Hf3WCN3 in P4mm
functional: rSCAN
remark: doubtful
density of states within about 0.2 eV of the Fermi level: 0.370 states/eV per atom

YRe₂SiC in Cmcm, No. 63
functional: vdW-DF-cx
density of states within about 0.2 eV of the Fermi level: 0.446 states/eV per atom

marcasite-type nickel diarsenide, biaxially strained by +1.6% in the (001) plane
functional: DFT-PBEsol
density of states within about 0.2 eV of the Fermi level: 0.414 states/eV per atom
energy relative to the unstrained cell: 4.956 meV/atom
mean in-plane stress, positive in tension: 3.095 GPa

AgAu₂ in Cmcm, No. 63, +1% equibiaxial strain in (001), other strain components zero
functional: vdW-DF2
density of states within about 0.2 eV of the Fermi level: 0.275 states/eV per atom

RhPt in R3̄m, No. 166
functional: DFT-PBEsol
density of states within about 0.2 eV of the Fermi level: 1.662 states/eV per atom
mean Fermi velocity: 4.324 10⁵ m/s

CoNiSi₄ in P4/mmm, No. 123
functional: PW91
density of states within about 0.2 eV of the Fermi level: 0.200 states/eV per atom

Ti₅Nb in Pmmm, No. 47, biaxially strained by +1.2% in the (010) plane
functional: DFT-PBE
density of states within about 0.2 eV of the Fermi level: 1.798 states/eV per atom
mean in-plane stress, positive in tension: 0.745 GPa

TiCu in P-6m2, at 1.5 GPa
functional: DFT (r2SCAN)
density of states within about 0.2 eV of the Fermi level: 1.078 states/eV per atom
mean Fermi velocity: 2.954 10⁵ m/s

PtNi₃Ge₄ in P4/mmm, No. 123
functional: DFT (LDA)
density of states within about 0.2 eV of the Fermi level: 0.537 states/eV per atom

SnReS2Se2 in P3m1
functional: r²SCAN+rVV10
density of states within about 0.2 eV of the Fermi level: 0.354 states/eV per atom

TaRuCoAl in P4mm, No. 99
functional: DFT-PBEsol
density of states within about 0.2 eV of the Fermi level: 0.568 states/eV per atom
mean Fermi velocity: 3.289 10⁵ m/s

CsCl-type RuSc
functional: DFT-PBE
density of states within about 0.2 eV of the Fermi level: 0.928 states/eV per atom
mean Fermi velocity: 5.181 10⁵ m/s

Cs₂AuBiBr₆ in P4/mmm, No. 123, at p = 1 GPa
functional: WC
remark: doubtful
density of states within about 0.2 eV of the Fermi level: 0.143 states/eV per atom

YRu3Si2 in P6/mmm
functional: DFT-PBEsol
density of states within about 0.2 eV of the Fermi level: 0.914 states/eV per atom

rock-salt InSb in Fm-3m, +1% uniaxial strain along [111], other dimensions held
functional: DFT-PBE
remark: doubtful: the k-mesh, or the interpolation on it, may be too coarse
density of states within about 0.2 eV of the Fermi level: 0.626 states/eV per atom
mean Fermi velocity: 9.900 10⁵ m/s

MgTiInC in P-6m2
functional: rev-vdW-DF2
density of states within about 0.2 eV of the Fermi level: 0.313 states/eV per atom

AuCu₃Sn₄ in C2/m, No. 12, sheared by +4.5% between the [010] and [100] axes
functional: PW91
density of states within about 0.2 eV of the Fermi level: 0.337 states/eV per atom
energy relative to the unstrained cell: 5.273 meV/atom
shear stress: 1.859 GPa

TaSnS₂ in P6₃/mmc, No. 194
functional: DFT-PBE
density of states within about 0.2 eV of the Fermi level: 0.307 states/eV per atom

MnP-type nickel monosilicide in Pnma, No. 62, biaxially strained by -1.2% in the (100) plane
functional: DFT-PBE
density of states within about 0.2 eV of the Fermi level: 0.286 states/eV per atom
energy relative to the unstrained cell: 2.844 meV/atom
mean in-plane stress, positive in tension: -2.717 GPa

Cu in Fd-3m
functional: WC
density of states within about 0.2 eV of the Fermi level: 0.326 states/eV per atom

rutile vanadium dioxide in P4₂/mnm, No. 136
functional: DFT (LDA)
density of states within about 0.2 eV of the Fermi level: 0.780 states/eV per atom

CoSBr in Pmmn, No. 59
functional: vdW-DF
density of states within about 0.2 eV of the Fermi level: 0.342 states/eV per atom

SnSi6C3 in Cm, +3.6% shear strain between [100] and [010]
functional: DFT (r2SCAN)
density of states within about 0.2 eV of the Fermi level: 0.199 states/eV per atom
energy relative to the unstrained cell: 3.618 meV/atom
shear stress: 2.303 GPa

PbSiCSn in R3m, No. 160
functional: MS2
density of states within about 0.2 eV of the Fermi level: 0.346 states/eV per atom
mean Fermi velocity: 8.405 10⁵ m/s